Formula; Space group; System; Functional; Remark; Result
iridium; Fm-3m; freestanding 1.73 nm (100) film, 9-layer slab at 300 K, current in the [011] direction; PBEsol on rescaled r2SCAN geometries; not checked against measurements; "ballistic conductance per unit width for a Fermi level shift of -0.2 eV 35.9 G₀/nm; ballistic conductance per unit width for a Fermi level shift of -0.1 eV 34.5 G₀/nm; ballistic conductance per unit width for a Fermi level shift of +0.1 eV 38.8 G₀/nm; ballistic conductance per unit width for a Fermi level shift of +0.2 eV 39.8 G₀/nm"
NiAl; Pm-3m; free-standing 4.05 nm thick (110) film, 20 atomic layers, 300 K, current along [1-10]; RPBE on rescaled r2SCAN geometries; not checked against measurements; "ballistic conductance per unit width for a Fermi level shift of -0.2 eV 45.8 G₀/nm; ballistic conductance per unit width for a Fermi level shift of -0.1 eV 46.6 G₀/nm; ballistic conductance per unit width for a Fermi level shift of +0.1 eV 47.3 G₀/nm; ballistic conductance per unit width for a Fermi level shift of +0.2 eV 48.1 G₀/nm"
Al3Sc; Pm-3m; free-standing 1.02 nm thick (100) film, 5 atomic layers, both faces Al-terminated, with 6 O atoms/nm² adsorbed in an ordered layer on the top face, 300 K, current along [010]; r2SCAN meta-GGA; not checked against measurements; "ballistic conductance per unit width for a Fermi level shift of -0.2 eV 4.37 G₀/nm; ballistic conductance per unit width for a Fermi level shift of -0.1 eV 4.86 G₀/nm; ballistic conductance per unit width for a Fermi level shift of +0.1 eV 5.82 G₀/nm; ballistic conductance per unit width for a Fermi level shift of +0.2 eV 5.77 G₀/nm"
nickel monosilicide; Pnma; freestanding 1.17 nm (010) film, 7 layers of atoms, upper face decorated with ordered hydrogen adatoms (3.5 nm⁻²), J ∥ [100], T = 300 K; RPBE on rescaled r2SCAN geometries; not checked against measurements; "G_ball/W 7.47 G₀/nm; ballistic Landauer conductance per cross-sectional area G/A 0.488 ×10¹⁵ S/m²; ratio of ballistic conductance per cross-sectional area to that of the bulk 0.765; electrical conductivity normalized to the bulk value for the same constant relaxation time 0.482; ballistic conductance ratio G/G_clean (same crystallographic direction) 0.836"
molybdenum disilicide; I4/mmm; freestanding 0.68 nm (110) film, 3-layer slab at 300 K, current in the [1-1-1] direction; PBEsol on rescaled r2SCAN geometries; not checked against measurements; "ballistic conductance per unit width for a Fermi level shift of -0.2 eV 7.02 G₀/nm; ballistic conductance per unit width for a Fermi level shift of -0.1 eV 5.85 G₀/nm; ballistic conductance per unit width for a Fermi level shift of +0.1 eV 4.57 G₀/nm; ballistic conductance per unit width for a Fermi level shift of +0.2 eV 3.80 G₀/nm"
niobium arsenide; I4_1md; freestanding 0.45 nm (112) film, 4-atomic-layer slab, asymmetrically terminated, topmost layer Nb, 300 K, J ∥ [11-1]; r2SCAN meta-GGA; "not checked against measurements; gapped, so only thermal carriers conduct and the value is very unsure"; "G_ball/W 0.0325 G₀/nm; ballistic Landauer conductance per cross-sectional area G/A 0.0056 ×10¹⁵ S/m²; ratio of ballistic conductance per cross-sectional area to that of the bulk 0.187; electrical conductivity normalized to the bulk value for the same constant relaxation time 0.103"
tungsten; Im-3m; freestanding 0.67 nm (110) film, 3-layer slab at 300 K, current in the [1-1-1] direction; PBEsol + non-self-consistent spin-orbit coupling on rescaled r2SCAN geometries; not checked against measurements; "ballistic conductance per unit width for a Fermi level shift of -0.2 eV 12.6 G₀/nm; ballistic conductance per unit width for a Fermi level shift of -0.1 eV 12.3 G₀/nm; ballistic conductance per unit width for a Fermi level shift of +0.1 eV 11.3 G₀/nm; ballistic conductance per unit width for a Fermi level shift of +0.2 eV 11.3 G₀/nm"
cobalt disilicide; Fm-3m; freestanding 0.61 nm (111) film, 6 atomic layers thick, terminated on each side by Si 0.77 Å above the next Co plane before relaxation, ordered top-side O adsorption at 8.2×10¹⁴ atoms/cm², [10-1] transport at 300 K; RPBE on rescaled r2SCAN geometries; not checked against measurements; "ballistic conductance per unit width for a Fermi level shift of -0.2 eV 4.45 G₀/nm; ballistic conductance per unit width for a Fermi level shift of -0.1 eV 5.99 G₀/nm; ballistic conductance per unit width for a Fermi level shift of +0.1 eV 5.28 G₀/nm; ballistic conductance per unit width for a Fermi level shift of +0.2 eV 4.66 G₀/nm"
molybdenum phosphide; P-6m2; freestanding 1.13 nm (11-20) film, 7-layer slab at 300 K, current in the [0001] direction; RPBE on rescaled r2SCAN geometries; "not checked against measurements; functionals differ widely on its moments; very sensitive to the Fermi level"; "ballistic conductance per unit width for a Fermi level shift of -0.2 eV 9.35 G₀/nm; ballistic conductance per unit width for a Fermi level shift of -0.1 eV 7.38 G₀/nm; ballistic conductance per unit width for a Fermi level shift of +0.1 eV 8.84 G₀/nm; ballistic conductance per unit width for a Fermi level shift of +0.2 eV 9.27 G₀/nm"
niobium; Im-3m; freestanding 0.5 nm (100) film, 3-layer slab at 300 K, current in the [011] direction; PBEsol on rescaled r2SCAN geometries; not checked against measurements; "ballistic conductance per unit width for a Fermi level shift of -0.2 eV 8.87 G₀/nm; ballistic conductance per unit width for a Fermi level shift of -0.1 eV 8.55 G₀/nm; ballistic conductance per unit width for a Fermi level shift of +0.1 eV 5.87 G₀/nm; ballistic conductance per unit width for a Fermi level shift of +0.2 eV 4.76 G₀/nm"
CuAl2; I4/mcm; free-standing 1.98 nm thick (110) film, 19 atomic layers, both faces Al-terminated and cut 0.77 Å above the next Cu layer, 300 K, current along [1-1-1]; r2SCAN meta-GGA; not checked against measurements; "G_ball/W 22.2 G₀/nm; ballistic Landauer conductance per cross-sectional area G/A 0.870 ×10¹⁵ S/m²; ratio of ballistic conductance per cross-sectional area to that of the bulk 0.910; electrical conductivity normalized to the bulk value for the same constant relaxation time 0.754"
molybdenum; Im-3m; freestanding 2.9 nm (110) film, 13-layer slab at 300 K, current in the [001] direction; PBEsol on rescaled r2SCAN geometries; not checked against measurements; "G_ball/W 49.7 G₀/nm; ballistic Landauer conductance per cross-sectional area G/A 1.34 ×10¹⁵ S/m²; ratio of ballistic conductance per cross-sectional area to that of the bulk 1.02; electrical conductivity normalized to the bulk value for the same constant relaxation time 0.914"